| Compound | Space group | System | Method | Remark | Result |
|---|---|---|---|---|---|
| Hf2WN | Immm, No. 71 | - | DFT (LDA) | - | N(E) within ~0.2 eV of E_F 0.573 states/eV per atom; ⟨v_F⟩ 3.363 10⁵ m/s |
| GeSi11 | Pmm2, No. 25 | - | GFN1-xTB (tight binding) | - | calculated direct band gap 0.532 eV |
| V2Os | P-3m1, No. 164 | using the Nb2Os cell parameters | r2SCAN-L | - | calculated bandgap 0.00 eV |
| ordered Zr2NTe0.5Se0.5 | P-6m2, No. 187 | - | DFT-PBEsol | - | V/N 16.3 Å³ per atom |
| Ru4Al3Ge | Pmmm, No. 47 | - | HISS+SOC | - | V/N 13.0 Å³ per atom |
| AlB2N2P | I-4m2, No. 119 | - | PET-OMat-S (machine-learned potential) | - | lowest ω_opt(Γ) (< 0 if imaginary) 288.3 cm^-1; direction-averaged lattice contribution to the thermal conductivity at 300 K 40.92 W m⁻¹ K⁻¹; κ_L perpendicular to c at 300 K 45.19 W m⁻¹ K⁻¹; c-axis lattice thermal conductivity at 300 K 32.38 W m⁻¹ K⁻¹; lattice thermal conductivity (κ_xx + κ_yy + κ_zz)/3 at 300 K with one isotope per element 41.79 W m⁻¹ K⁻¹ |
| ordered Hf0.5Ti0.5SnC2 | P3m1, No. 156 | -3% isotropic strain within the (11-20) plane | GW (G₀W₀@r2SCAN) | - | calculated bandgap 1.75 eV |
| InAl3N3As | Pm, No. 6 | under an applied pressure of 8 GPa | DFT-r2SCAN | without LO-TO splitting | maximum zone-center phonon frequency (no LO-TO splitting) 764 cm^-1 |
| BaSr3Li4Sb4 | C2/m | - | PET-OMat-S (machine-learned potential) | - | lowest ω_opt(Γ) (< 0 if imaginary) 58.78 cm^-1 |
| RuPdSi | F-43m, No. 216 | - | DFT-r2SCAN | - | electron-phonon coupling parameter 0.321; electron mean free path λ (300 K) 9.641 nm |
| RuAuO3 | Pmmm, No. 47 | - | DFT-PBEsol | - | N(E) within ~0.2 eV of E_F 0.415 states/eV per atom |
| Cu6ZnGa | P-6m2, No. 187 | - | DFT-PBEsol | - | calculated bandgap 0.00 eV |